orthorhombic (Pca2_1) ZrO₂(001) ferroelectric capacitor with N-terminated TiN(111) electrodes at zero bias, film thickness 8 cation planes, misfit strain taken up by rock-salt TiN, sharp interfaces, no domain walls, P measured from cubic fluorite by r2SCAN+rVV10 (remark: the same calculation in HSE06 missed its lab check; an electrode reconstructed) => electron barrier height for polarization directed away from the interface 2.39 eV, electron barrier height for polarization directed toward the interface 3.98 eV, p-type Schottky barrier with polarisation pointing away from the interface 2.06 eV, Schottky barrier for holes ΦBp (P toward the contact) 0.47 eV
a shorted capacitor of polar (Pca21) Hf0.5Zr0.5O2 (001) between N-ended TiN(111) electrodes, 8 cation planes thick, ordered alloy, rock-salt TiN strained to fit the film, abrupt single-domain model, polarization counted from cubic fluorite, with 1 O added for each outermost cation at its top interface, polarized away from the top interface by TASK on r2SCAN+rVV10 geometries (remark: the same calculation in HSE06 missed its lab check; an electrode reconstructed; sensitive to spin) => electron barrier height for polarization directed away from the interface 4.32 eV, electron barrier height for polarization directed toward the interface 4.92 eV, p-type Schottky barrier with polarisation pointing away from the interface 1.04 eV, Schottky barrier for holes ΦBp (P toward the contact) 0.44 eV
a shorted capacitor of polar (Pca21) Hf0.5Zr0.5O2 (001) on Ti-ended TiN(111) and under Ta(110), 8 cation planes thick, ordered alloy, rock-salt TiN and bcc Ta strained to fit the film, abrupt single-domain model, polarization counted from cubic fluorite, polarized away from the top interface by PBEsol with a finer k-mesh on r2SCAN+rVV10 geometries (remark: the same calculation in HSE06 missed its lab check; the film became distorted at an interface) => electron barrier height for polarization directed away from the interface 0.90 eV, electron barrier height for polarization directed toward the interface 0.31 eV, p-type Schottky barrier with polarisation pointing away from the interface 3.11 eV, Schottky barrier for holes ΦBp (P toward the contact) 3.69 eV
a shorted capacitor of polar (Pca21) Hf0.5Zr0.5O2 (001) between Si-ended CoSi2(001) electrodes, 8 cation planes thick, ordered alloy, fluorite-type CoSi2 strained to fit the film, abrupt single-domain model, polarization counted from cubic fluorite, with 1/2 O removed and 1/2 F added for each outermost cation at its top interface, polarized away from the top interface by RPBE on r2SCAN+rVV10 geometries (remark: the same calculation in HSE06 missed its lab check; the electrode is strained by up to 5.1%) => electron barrier height for polarization directed away from the interface 1.03 eV, electron barrier height for polarization directed toward the interface 1.35 eV, p-type Schottky barrier with polarisation pointing away from the interface 3.11 eV, Schottky barrier for holes ΦBp (P toward the contact) 2.79 eV
shorted capacitor of wurtzite Al₀.₆₇Sc₀.₃₃N (0001) on Mo(110) and under Al(111), 8 cation planes thick, ordered alloy with zigzag chains of the rarer cation, bcc Mo and fcc Al strained to fit the film, abrupt single-domain model, polarized away from the top interface by PBEsol on r2SCAN+rVV10 geometries (remark: the same calculation in HSE06 missed its lab check; an electrode reconstructed) => electron barrier height for polarization directed away from the interface 0.77 eV, electron barrier height for polarization directed toward the interface 1.20 eV, p-type Schottky barrier with polarisation pointing away from the interface 2.14 eV, Schottky barrier for holes ΦBp (P toward the contact) 1.72 eV
a shorted capacitor of polar (Pca21) ZrO2 (001) between Mo(110) electrodes, 8 cation planes thick, bcc Mo strained to fit the film, abrupt single-domain model, polarization counted from cubic fluorite, with 1/2 F added for each outermost cation at its top interface, polarized away from the top interface by HSE06 band edges on the r2SCAN+rVV10 line-up (remark: this method missed its lab check) => electron barrier height for polarization directed away from the interface 1.87 eV, electron barrier height for polarization directed toward the interface 1.82 eV, p-type Schottky barrier with polarisation pointing away from the interface 3.69 eV, Schottky barrier for holes ΦBp (P toward the contact) 3.73 eV
a shorted capacitor of wurtzite AlN (0001) between Pt(111) electrodes, 8 cation planes thick, fcc Pt strained to fit the film, abrupt single-domain model, with 1/3 N added for each outermost cation at its top interface, polarized away from the top interface by TASK on r2SCAN+rVV10 geometries (remark: the same calculation in HSE06 missed its lab check; an electrode reconstructed) => electron barrier height for polarization directed away from the interface 3.42 eV, electron barrier height for polarization directed toward the interface 4.43 eV, p-type Schottky barrier with polarisation pointing away from the interface 2.62 eV, Schottky barrier for holes ΦBp (P toward the contact) 1.61 eV
a shorted capacitor of wurtzite ZnO (0001) between Ti-ended TiC(111) electrodes, 8 cation planes thick, rock-salt TiC strained to fit the film, single domain by HSE06 band edges on the r2SCAN+rVV10 line-up (remark: this method missed its lab check; the electrode is strained by up to 5.7%; an interface reacted; sensitive to the k-mesh; a band edge is near the Fermi level in r2SCAN+rVV10, so carriers may spill into the film) => electron barrier height for polarization directed away from the interface -0.78 eV, electron barrier height for polarization directed toward the interface 0.85 eV, p-type Schottky barrier with polarisation pointing away from the interface 3.33 eV, Schottky barrier for holes ΦBp (P toward the contact) 1.69 eV
a shorted capacitor of tetragonal (P4mm) BaTiO3 (001) between Pt(001) electrodes, 17 cation planes thick, ending in BaO, fcc Pt strained to fit the film, abrupt single-domain model, with Ca in place of all the outermost cations at its top interface, polarized away from the top interface by HSE06 band edges on the r2SCAN+rVV10 line-up (remark: this method missed its lab check) => electron barrier height for polarization directed away from the interface 1.30 eV, electron barrier height for polarization directed toward the interface 1.52 eV, p-type Schottky barrier with polarisation pointing away from the interface 2.04 eV, Schottky barrier for holes ΦBp (P toward the contact) 1.82 eV
a shorted capacitor of tetragonal (P4mm) PbZr0.5Ti0.5O3 (001) between Ag(001) electrodes, 16 cation planes thick, ending in (Zr,Ti)O2 below and PbO above, ordered alloy, fcc Ag strained to fit the film, single domain, polarized away from the top interface by PBEsol on r2SCAN+rVV10 geometries (remark: the same calculation in HSE06 missed its lab check; an interface reacted; a band edge may be pinned at the Fermi level) => electron barrier height for polarization directed away from the interface 1.39 eV, electron barrier height for polarization directed toward the interface 0.17 eV, p-type Schottky barrier with polarisation pointing away from the interface 1.02 eV, Schottky barrier for holes ΦBp (P toward the contact) 2.24 eV
polar o-phase (Pca21) Hf₀.₅Zr₀.₅O₂ (111) layer between two grounded Pt (111) contacts, 6 cation planes thick, ordered alloy, fcc Pt strained to fit the film, abrupt single-domain model, polarization counted from cubic fluorite, with 1/2 O removed for each outermost cation at its top interface, polarized toward the top interface by RPBE on r2SCAN+rVV10 geometries (remark: the same calculation in HSE06 missed its lab check; an electrode reconstructed) => electron barrier height for polarization directed away from the interface 2.16 eV, electron barrier height for polarization directed toward the interface 1.96 eV, p-type Schottky barrier with polarisation pointing away from the interface 1.98 eV, Schottky barrier for holes ΦBp (P toward the contact) 2.18 eV
orthorhombic (Pca2_1) Hf₀.₅Zr₀.₅O₂(001) ferroelectric capacitor with O-terminated RuO₂(100) electrodes at zero bias, 8 cation planes thick, ordered alloy, rutile RuO2 strained to fit the film, abrupt single-domain model, polarization counted from cubic fluorite, with 1/2 O removed and 1/2 N added for each outermost cation at its top interface, polarized toward the top interface by LDA on r2SCAN+rVV10 geometries (remark: the same calculation in HSE06 missed its lab check; an electrode reconstructed; the film became distorted at an interface) => electron barrier height for polarization directed away from the interface 3.25 eV, electron barrier height for polarization directed toward the interface 1.59 eV, p-type Schottky barrier with polarisation pointing away from the interface 0.74 eV, Schottky barrier for holes ΦBp (P toward the contact) 2.40 eV